Computed values

gaseous BH(OMe) (name: hydrido(methoxo)boron) was studied in ωB97X-D3(BJ), where its centre-to-ligand B–H distance equals 1.202 Å, its r(B-O) equals 1.328 Å and its hydrogen–boron–oxygen angle equals 121 °.
a Si dangling bond (backed by two O and one Si) with added O near the interface of SiO2 on Si(110) (distance from interface 1 into the amorphous SiO2: 1.4 Å) was studied in r²SCAN (remark: one site in one model; the site was built around H, so may be tight; a lower structure may be missing; the passivant also bonds to other atoms; not checked against measurements), where its oxygen binding energy (positive when bound, relative to the free atom) for a charge-conserving reaction at q = -1 equals 8.61 eV, its O binding energy with respect to the isolated atom, Fermi energy at the valence-band edge of Si (positive if binding is favourable) equals 7.07 eV, its energy required to remove O as a free atom with E_F at the center of the Si bandgap equals 7.74 eV and its oxygen binding energy referenced to the free atom for a Fermi level at the silicon conduction band edge (positive when bound) equals 8.12 eV.
Within transition-state theory on r2SCAN+rVV10, the reaction N-[C2H6ClSi]* + MoCl5 → N-MoCl4* + [C2H6ClSi]Cl at a full inhibitor layer of dichlorodimethylsilane (bound by SiMe2Cl2 + H* → SiC2H6Cl* + HCl; 2.6 per nm²), less one molecule per cell, on a-Si3N4 with 4.3 NH2/nm² and 4.3 NH/nm² (in-plane cell area 1.16 nm², pressure of the gas 10 Pa) (remark: not checked against measurements; a structure isn't fully relaxed; from a constrained structure, not a true saddle; its edge-sharing tetrahedra may be unusually reactive; one patch of a glass that a learned potential made; the slab has a lower form; with estimated vibrations) is found to have a log₁₀ of the Arrhenius prefactor for the surface reaction starting from the adsorbed state, in s⁻¹, at 400 °C of 13.2 and a log10 of the surface reaction rate constant relative to the adsorbed state, k in s⁻¹, T = 400 °C of -20.3.
A C atom (in CHNO; bonded to O and N, and to O of the surface) of reacted HNCO (turned into CH2NO2 (with OH from the slab, on Si)) on (101) face of alpha-cristobalite SiO2 carrying 4.9 hydroxyls per square nanometre as single silanols (adsorbed at a surface density of 0.61 × 10¹⁴ per cm²) was studied in PBEsol ΔSCF on r2SCAN+rVV10 geometries (remark: its lab check passed, but had no case like this; other products may be lower), where its C 1s binding energy (referenced to the vacuum level of the adsorbate-free surface, calibrated to one measured line) equals 295.32 eV.
a (111) slab in vacuum with 5 cation layers cleaved from bulk cubic HfO2 (space group P-43m) (HF uptake: 1 per 44 Å² per face) was studied in PBEsol on r2SCAN+rVV10 geometries (remark: not checked against measurements), where its ΔE_bulk of the parent phase relative to the m-phase (P21/c) equals 155.8 meV per cation.
Within r²SCAN, cobalt incorporated on the gallium sublattice in cubic AsGa (q = -1, spin state 2S = 3) is found to have an off-centre shift of cobalt relative to the lattice site of 0.01 Å.
A C atom (bonded to 3 H and N; one of 2 alike) of intact adsorbed 1,3-dimethylimidazol-2-ylidene on Cl-terminated Si(100)-(2×1) (one Cl per dimer atom) (adsorbed at a surface density of 0.85 × 10¹⁴ per cm²) was studied in r2SCAN+rVV10 (remark: a bond of the surface opens), where its minimum C–H bond length equals 1.08 Å, its largest bond length d(C–H) equals 1.09 Å, its d(C–N) equals 1.44 Å and its perpendicular height above the outermost heavy atom of the adsorbate-free substrate equals -0.5 Å.
Within HSE, F_i in amorphous InGaZnO4 with a low mass density of 5.53 g/cm³ (at a site where it rests at charge -1 as a fluoride ion, with F bonded to Zn at 1.99 Å, In at 2.22 Å, Zn at 2.25 Å, In at 2.52 Å, Fermi level at the conduction band minimum, against ½F2) (remark: a learned potential made the glass; not checked against measurements; one site in one model) is found to have a ΔE_f (charge -1) of -3.31 eV.
Within r²SCAN, P substituting for Al at the Σ3 (111)[1-10] symmetric tilt grain boundary in CsCl-type RuAl (segregant areal density 1.62 nm^-2) (remark: not checked against measurements) is found to have a segregation energy at the most favourable site relative to the corresponding bulk RuAl site, negative if bound of -0.14 eV.
Within r²SCAN, W [Im-3m] (remark: not checked against measurements) is found to have an area-normalised bulk conductance in the ballistic limit ([1-1-1] direction, 300 K) of 0.834 ×10¹⁵ S/m².
An O atom (neighbours Ga at 1.89 Å (which has 4 O), Ga at 2.02 Å (5 O), In at 2.14 Å (5 O), In at 2.57 Å (5 O), In at 2.60 Å (6 O); 2.68 Å from the defect) at an O vacancy holding one H (charge -1; as H on metal; the missing O was bonded to 4 In; nearest metals In at 2.0 Å, In at 2.1 Å, In at 2.2 Å, In at 2.8 Å and Ga at 3.3 Å) in amorphous oxide of In and Ga in the atomic ratio 1:2 was studied in LAK ΔSCF on r2SCAN geometries (remark: not checked against measurements; a learned potential made the glass; metals trap two of the electrons, and in HSE06 such forms are almost never as stable as charge +1; without the cell's charged background, about 0.2 eV higher per unit of positive charge), where its O 1s XPS binding energy shift vs. the mean over O atoms in the defect-free film equals -0.33 eV.
Within transition-state theory on r2SCAN+rVV10, the reaction [C6H6N]* + Mo(NtBu)2(NMe2)2 → NMe2* + [C6H6N]Mo(NtBu)2(NMe2) (Mo(NtBu)2(NMe2)2 = bis(tert-butylimido)bis(dimethylamido)molybdenum) at a full inhibitor layer of aniline (bound by aniline → C6H6N* + ½ H2; 4.5 per nm²) on clean TiN (100) facet (in-plane cell area 1.78 nm², pressure of the gas 10 Pa) (remark: not checked against measurements; from a constrained structure, not a true saddle; its electronic state is in doubt; with estimated vibrations) is found to have a log₁₀ of the Arrhenius prefactor for the surface reaction starting from the adsorbed state, in s⁻¹, at 250 °C of 8.6 and a log10 of the surface reaction rate constant relative to the adsorbed state, k in s⁻¹, T = 250 °C of -46.5.
Within one-shot HSE06 on r2SCAN+rVV10 orbitals and geometries, an unsupported 3-cation-layer ZrO2 (011) slab cleaved from the centrosymmetric orthorhombic Pbcn phase (bare slab, Miller indices for a 5.0 × 5.6 × 5.2 Å cell) (remark: not checked against measurements; the Pbcn crystal isn't quite a minimum; the film left that phase as it relaxed, and what it became depends on the search; the k-mesh can miss a band edge) is found to have an ionization energy averaged over both surfaces of 8.38 eV, an EA (average of both surfaces) of 3.00 eV and a calculated energy band gap (counting any surface states) of 5.4 eV.
the reaction Mo(cyclo[C(CH2)CHCHCHCHCH])(PhMe)* → Mo(PhMe)* + cyclo[C(CH2)CHCHCHCHCH]* on Mo(110) was studied in harmonic transition-state theory on optB88-vdW//rev-vdW-DF2 (remark: the same calculation in rev-vdW-DF2 missed its lab check on barriers; the saddle has no imaginary mode on a rigid slab; the barrier may be far too high, as the path may not begin at the reactant's lowest pose), where its log10 of the forward rate coefficient in s⁻¹ at 200 °C equals -0.1, its log10 of the forward rate coefficient in s⁻¹ at 300 °C equals 2.3, its log10 of the forward rate coefficient in s⁻¹ at 400 °C equals 4.0 and its log10 of the backward rate constant in site⁻¹ s⁻¹ at 300 °C and unit coverages equals -3.5.
Aluminum incorporated on the barium sublattice in tetragonal BaO3Ti was studied in r2SCAN with HSE06 band edges (remark: the perfect host is probably unstable at 0 K; a further charge may be stable; this method missed its lab check), where its max. stable charge state q equals 1 e and its q_min (lowest stable charge state) equals 0.00 e.
the GeF4⁻ + NH3⁺ ion-pair channel of gas-phase GeF4(NH3) under electron impact was studied in B2GP-PLYP-D3(BJ)//ωB97X-D3(BJ) (remark: not checked against measurements), where its 0 K thermochemical limit for the reaction equals 9.38 eV.
Within r2SCAN ΔSCF on r2SCAN+rVV10 geometries, a C atom (bonded to 2 H, C and Ga; one of 3 alike) of intact adsorbed GaEt3 on hydroxylated α-Al2O3(0001) (15.3 bridging OH/nm²) (adsorbed at a surface density of 0.73 × 10¹⁴ per cm²) (remark: its lab check passed, but had no case like this) is found to have a C 1s binding energy (referenced to the vacuum level of the adsorbate-free surface, calibrated to one measured line) of 287.91 eV.
A Co atom (in C5H5Co; bonded to 5 C, and to 3 Ru of the surface) of the adsorbed product of the step Co(C5H5)(CO)* → Co(C5H5)* + CO* (earlier: CoCp(CO)2 dissociates at its bond to CO) on bare Ru(0001) surface (adsorbed at a surface density of 0.99 × 10¹⁴ per cm²) was studied in r2SCAN on r2SCAN+rVV10 geometries (remark: not fully relaxed in its magnetic state; may be in another magnetic state; the product may have lower forms), where its ground-state Bader charge of Co equals 0.29 e, its Bader charge on core-ionised Co, counting the hole's positive charge equals 0.19 e and its increase in the adsorbate's Bader electron population with the core hole (an overestimate of the charge transfer) equals 1.06.
Within r2SCAN on r2SCAN+rVV10 geometries, a surface Co atom (bonded to H and 9 Co; level with the adsorbate-free surface's top heavy atom; one of 2 alike) beside reacted SiH(NMe2)3 (split into C6H18N3Si (on Co) and H (on Co)) on bare Co(0001) surface (adsorbed at a surface density of 1.19 × 10¹⁴ per cm²) (remark: other products may be lower) is found to have a ground-state Bader charge of Co of 0.05 e, a Bader charge on core-ionised Co, counting the hole's positive charge of -0.06 e, a ground-state μ_spin(Co) of 1.82 μB and a spin moment on the cobalt atom in the core-hole final state of 0.46 μB.
Within HSE06 (partly with r2SCAN force constants) + T-matrix and Boltzmann transport, beryllium incorporated on the zinc sublattice in wurtzite OZn [P63mc] (defect charge q = 0, n_def = 1 × 10^20 cm^-3, orientation-averaged) (remark: the same calculation in r2SCAN missed its lab check) is found to have a lattice thermal conductivity at 300 K with defect scattering from the mass difference only of 48.1 W m⁻¹ K⁻¹ and a lattice thermal conductivity at 300 K with defect scattering from force-constant changes only of 47.7 W m⁻¹ K⁻¹.
Hf(OH)2 → Hf(OH) + OH (gas phase) was studied in r2SCAN-D4//ωB97X-D3(BJ) (remark: not checked against measurements), where its D_0 equals 5.36 eV.
Within ωB97X-D3(BJ), the transition state of the gas-phase abstraction AlH(CH3)2 + OH → Al(CH3)2 + H2O (doublet path) is found to have a breaking Al–H bond length of 1.85 Å, a breaking-bond Al-H MBO of 0.57, a r_O–H (forming bond) of 1.22 Å and a MBO(O···H) for the bond being formed of 0.43.
an extra Cu atom in amorphous Zr2Al2O7 (charge -1, Fermi level at mid-gap, mean over cells' lowest sites) was studied in DD-PBE0 on r2SCAN geometries (remark: not checked against measurements; a learned potential made the glass; charge or spin leaves the guest in some cells; the glass settled further in some cells), where its solution energy referenced to the isolated Cu atom equals 0.60 eV.
Within r²SCAN, the Rh/TaN/Rh via interface, fcc Rh(111) on both sides, with 11 atomic planes of Ta-terminated rock-salt TaN(111) (bottom-to-top order, 4:3:4 commensurate interface supercell (surface cells per layer), max. strain 0.1%, layer-to-layer twist of close-packed rows 30°, then 30°, top electrode twinned with respect to the bottom one) (remark: an idealized interface; a lower structure may exist) is found to have a net charge per unit area of the bottom Rh from Bader analysis of -6.9 e/nm², a σ_Bader(TaN) of 13.8 e/nm² and a net Bader charge per unit area of the upper Rh of -6.9 e/nm².
the gas-phase dissociative ionization e⁻ + Rh(thd)(CO)2 → Rh(CO)2⁺ + thd + 2 e⁻ (thd: 2,2,6,6-tetramethyl-3,5-heptanedionato) was studied in ωB97M-V//ωB97X-D3(BJ) (remark: not checked against measurements; a ground state's spin is unsure), where its 0 K thermochemical limit for the reaction equals 11.87 eV.
vacant O site near the boundary between non-crystalline Al2O3 and non-crystalline SiO2 (mixed Al/Si coordination (1 Al, 1 Si), 0.1 Å inside a-SiO2 from interface 2) was studied in r²SCAN (remark: one site in one model; a nearby site is lower; a lower state of another sort isn't counted; includes a wider rearrangement of the stack; not converged with the cell's size; the same calculation in HSE06 missed its lab check), where its (+2/0) charge transition level above the VBM of amorphous Al2O3 equals 0.92 eV.
Pca2₁ HfO2 with Ce on 12.5% of cation sites, the dopants filling neighbouring cation planes one after another along a (cell and ions relaxed to zero stress, Hf28Ce4O64 cell, single-domain state, 1 along the long axis, 3 along P measured from the fluorite phase) was studied in DFT-LDA (remark: not checked against measurements), where its piezoelectric tensor component d33 equals -4.2 pm/V, its piezoelectric tensor component d31 equals -0.9 pm/V, its piezoelectric tensor component d32 equals -2.2 pm/V, its piezoelectric tensor component d15 equals -1.2 pm/V, its piezoelectric tensor component d24 equals 7.9 pm/V and its clamped-film piezoelectric coefficient d33,f along c equals -5.32 pm/V.
orthorhombic CuSnZr [Pnma] (relaxed using the r2SCAN functional, b the shortest axis and c the longest) was studied in r2SCAN+SOC, where its G/A (ballistic) across (111) equals 0.339 ×10¹⁵ S/m².
O vacancy in amorphous In–Ga–Zn–O with a cation ratio In:Ga:Zn of 10:1:1 (mean over samples) was studied in HISS (remark: a learned potential made the glass; not checked against measurements; some of its traps are shallow in r2SCAN, and may ionise in a larger cell), where its energy separation E_C − E_T for the +2/0 transition between the lowest-energy sites of the two charge states equals -0.29 eV.
Within r²SCAN, silicon incorporated on the nitrogen sublattice in wurtzite GaN (charge -1, C3v symmetry, atom: the defect's Si, with 4 Ga as neighbours) is found to have an ω_E (stiffest axis, all other atoms clamped) of 482 cm⁻¹, a second-highest vibrational wavenumber from the single-atom partial Hessian (all other atoms frozen) of 474 cm⁻¹ and an Einstein-oscillator wavenumber ν̃_E for one atom vibrating along its axis of smallest force constant in an otherwise rigid lattice of 470 cm⁻¹.
Lanthanum incorporated on the tungsten sublattice in 2H-Se2W was studied in r2SCAN+rVV10 with HSE06 band edges (remark: this method missed its lab check), where its max. stable charge state q equals 0.00 e.
F trapped at a vacancy of Nb in tetragonal Al3Nb [I4/mmm] (F coordinated by 2 Al, vacancy formation energy included, F from HF releasing H2, removed Nb referenced to elemental Nb) was studied in r2SCAN+rVV10 on rescaled r2SCAN geometries (remark: not checked against measurements), where its heat of solution without zero-point correction equals 2.50 eV and its solution energy E_sol with r²SCAN ZPE equals 2.43 eV.